DFT results

Calculations on a neutral Mg vacancy defect (next to 1 Bi, 1 In and 10 Mg) in Mg14InBi (P-6m2) (48-atom cell) with vdW-DF-cx (remark: doubtful) yield a density of states within about 0.4 eV of the Fermi energy of 0.412 states/eV per atom.

Calculations on a neutral Ti vacancy defect (next to 8 Ru) in Ti5Ru8Al3 (P2/m) (32-atom cell) with r2SCAN+SOC yield a density of states within about 0.4 eV of the Fermi energy of 0.634 states/eV per atom.

With HSE06, we obtain for a neutral C interstitial in Ti3GeN (Cmcm) (30-atom cell) a density of states within about 0.4 eV of the Fermi energy of 0.374 states/eV per atom.

Calculations on P substituting for Te in LaYBiTe (R3m) (1 in 7) with HSE06 yield a density of states within about 0.4 eV of the Fermi energy of 0.342 states/eV per atom.